- subsurface interstitial C under the Si/Ti-terminated C54-TiSi2(131) surface, axes a < b < c, 1.4 C atoms/nm², most stable site up to 2.15 Å deep: rev-vdW-DF2 (remark: a host atom moved far off its site) vibrational frequency of C in the fixed host (lowest of three modes) 270 cm⁻¹, vibrational frequency of C in the fixed host (middle of three modes) 370 cm⁻¹, vibrational frequency of C in the fixed host (highest of three modes) 586 cm⁻¹
- Al(CH₃)₂Cl* → Al(CH₃)Cl* + CH₃* on PF₃-precovered (3.2 nm⁻²) Al/Ni-terminated NiAl(110), surface cell area 0.94 nm²: harmonic transition-state theory on RPBE//rev-vdW-DF2 (remark: it may split as it lands; may be too fast, as any rise to the separated fragments isn't counted; the reactant is unbound in this method, so this means little) log10 of the forward rate constant in s⁻¹ (200 °C) 6.9, log10 of the forward rate constant in s⁻¹ (300 °C) 7.8, log10 of the forward rate constant in s⁻¹ (400 °C) 8.5
- 11.2 HCl nm⁻² on initially bare 4H-SiC(112̄0), 1.07 nm² surface cell: r²SCAN+rVV10 (remark: a rebuilt layer, which a real surface needn't reach) mean Bader charge before the modification (surface Si bonded to 1 Cl of the added atoms) 2.77 e, mean Bader charge after the modification (surface Si bonded to 1 Cl of the added atoms) 2.94 e, mean length of the intact back bonds to C before the modification (surface Si bonded to 1 Cl of the added atoms) 1.805 Å, mean length of the intact back bonds to C after the modification (surface Si bonded to 1 Cl of the added atoms) 1.858 Å
- gas-phase ligand exchange Ru(acac)2(CO)2 + SiH(CH3)3 → RuH(acac)(CO)2 + Si(CH3)3(OC(CH3)(CHC(CH3)(O))), acac: acetylacetonate: ωB97X-D3(BJ) Ru-O distance (reacting bond in the first reactant) 2.05 Å, Ru-O Mayer bond order (reacting bond in the first reactant) 0.96, Hirshfeld charge on the Ru in the first reactant 0.45 e, Si-H distance (reacting bond in the second reactant) 1.49 Å, Si-H Mayer bond order (reacting bond in the second reactant) 0.94, Hirshfeld charge on the Si in the second reactant 0.36 e
- Si(100)-2×1 saturated with one NH₂ and one H per dimer (NH₂ groups aligned on one side of the row), band of the rock of NH2 bonded to Si (2 modes per cell) at the reacting site before the step N-H* + Hf(NEtMe)4 → N-Hf(NEtMe)3* + HNEtMe, cell area 1.2 nm²: DFT (PBEsol) (remark: not checked against measurements; rough, from few k-points) infrared intensity (per cell, summed over both in-plane directions) 210 km/mol
- amorphous InGaO_x (In/Ga = 1/2), O atom (bonded to 1 In and 2 Ga; 2.80 Å from the defect) at an O vacancy holding two H (charge 0; as two H on metals; the missing O was bonded to 3 Ga; nearest metals Ga at 1.9 Å, Ga at 2.3 Å, Ga at 2.4 Å, Ga at 2.9 Å and Ga at 3.0 Å): DFT (r2SCAN) (remark: such values missed their lab check; a learned potential made the glass) quadrupole coupling C_Q of ¹⁷O 5.31 MHz, field-gradient asymmetry η 0.38
- MgZn3Se4 (space group P-43m), Ta on Zn's site, an ordered alloy: hybrid DFT (HSE06) zero phonon line (electron capture at charge +2) 1.54 eV, relaxation energy (electron capture at charge +2) 0.31 eV, mean phonon energy (electron capture at charge +2) 28 meV, lower bound on the Huang Rhys factor (electron capture at charge +2) 11.2, classical barrier to nonradiative capture (electron capture at charge +2) 1.22 eV, emission peak if radiative (electron capture at charge +2) 1.23 eV
- beta-silicon nitride (space group P6₃/m, hexagonal), substitutional C on the Si site, total spin moment of 0 μB in the 0 charge state and 1 μB in the -1 charge state: DFT (r2SCAN) (remark: one charge is never the lowest (negative U); such barriers missed their lab check, and real ones can be far lower) classical capture barrier from the configuration-coordinate curves (hole capture at charge -1) 2.36 eV
- amorphous InGaO_x (In/Ga = 1/1), In atom (neighbours O at 2.07, 2.13, 2.21, 2.23, 2.27 and 2.30 Å; nearest metal Ga at 3.02 Å; 4.58 Å from the defect) at an O vacancy with one H 3.1 Å away (charge 0; as H on metal; the missing O was bonded to 1 In and 2 Ga; the metals nearest to the vacant site are Ga at 1.9 Å, Ga at 2.2 Å, In at 2.2 Å, Ga at 2.6 Å and Ga at 3.5 Å): LAK on r²SCAN geometries (remark: a learned potential made the glass; it may ionize in a larger cell; this form is never the stable one in HSE06) net s spin on the atom (in its PAW sphere) 0.004 electrons, net p spin on the atom (in its PAW sphere) 0.001 electrons, net d spin on the atom (in its PAW sphere) 0.000 electrons
- monoclinic ZrO2 (space group P21/c), Si on Zr's site next to Ti on Zr's site, in its lowest form at each charge: DD-r²SCAN (remark: not checked against measurements) transition level above valence band (0/-1) 3.96 eV, pressure coefficient of the transition level's height above the valence band (0/-1) 24 meV/GPa, pressure coefficient of the transition level's depth below the conduction band (0/-1) -22 meV/GPa
- Si₃N₄ on polar GaN surfaces, Ga atom (bonded to 3 N at 1.98 to 2.06 Å and 1 Ga at 2.61 Å; 1.8 Å from the defect's centre; 6.1 Å into the GaN from the interface at the Ga face (0001) of GaN) at an N vacancy (charge -1; 6.0 Å into the GaN from the interface at the N face (000-1) of GaN) in a stack: HSE06 ΔSCF (remark: atoms' shifts narrowly missed their lab check; one small model of the interface) core-level Ga 2p binding-energy shift (relative to the mean line inside the GaN without the defect) -0.92 eV
- reaction Ru(CH3)(Cp)* → Ru(Cp)* + CH3* on Ru(0001): harmonic transition-state theory on RPBE//rev-vdW-DF2 (remark: an adsorbate's ring lies on the surface, and has nearly left its metal; the barrier may be far too high, as the top wasn't joined to the reactant; no saddle, as the path falls straight to the products) log10 of the forward rate constant in s⁻¹ (200 °C) 12.2, log10 of the forward rate constant in s⁻¹ (300 °C) 12.2, log10 of the forward rate constant in s⁻¹ (400 °C) 12.1